Tc on Hf's site in monoclinic HfO2 in P21/c (net spin 1 μB at charge -4 and 0 μB at charge -5) was studied in HSE06 + one-dimensional multiphonon theory (remark: one charge is never the lowest (negative U); the repulsion is overstated; such values missed their lab check badly, and real capture can be far faster), where its direct multiphonon-emission cross section for conduction-band electron capture at 300 K, q = -4 equals 6.7e-22 cm², its direct multiphonon-emission cross section for conduction-band electron capture at 150 K, q = -4 equals 7e-24 cm², its direct multiphonon-emission cross section for conduction-band electron capture at 450 K, q = -4 equals 5.4e-21 cm², its direct multiphonon electron capture coefficient at 300 K for the defect in charge state -4 equals 6.2e-15 cm³/s and its E_σ for electron capture near 300 K, initial charge state q = -4 equals 0.15 eV.